Simulation summary

compound, space group, functional, cell volume per atom [Å³ per atom]
Sc10CrBi5, I422, PBE, 24.0